Calculated properties

Q: What does DFT-r2SCAN give for O-doped BAs (F-43m, 5.7×10²⁰ cm⁻³, 1.56% of As sites substituted) (ordered neutral dopants, lattice constants fixed at pristine r2SCAN values, dopant site symmetry mm2, SOC neglected) (remark: not checked against measurements; another form is close in energy, and other methods may prefer it)?
A: The computed average energy above E<sub>V</sub> of the second-lowest majority-spin defect band in the gap is 0.66 eV, the computed E − E<sub>V</sub> at the bottom of the second-lowest majority-spin in-gap impurity band is 0.51 eV, the computed upper band edge of the second-lowest majority-spin defect band in the gap, relative to the valence band top is 0.83 eV, the filling of the second-lowest spin-majority impurity band within the gap is 0.0 %, the share on O of the second-lowest majority-spin impurity band in the gap is 4 % and the 2nd-lowest majority-spin in-gap IB weight on O's neighbors is 50 %.